When a 4-atom manganese nucleus on the surface of monolayer MoTe₂ (lowest form found, unreacted with the surface) is calculated with PBEsol (remark: the same calculation in r2SCAN+rVV10 missed its lab check; rests on an intact structure that is metastable against reacting with the surface), the binding energy per atom against free atoms (positive if bound) is 2.07 eV.
We ran PBEsol on Mn3/Ti(0001) (lowest form found, unreacted with the surface) (remark: the same calculation in r2SCAN+rVV10 missed its lab check; rests on an intact structure that is metastable against reacting with the surface; the program warned about an electronic state; the slab's magnetism may be an artefact; its magnetic state differs between methods) and found that its binding energy per atom against free atoms (positive if bound) is 3.96 eV.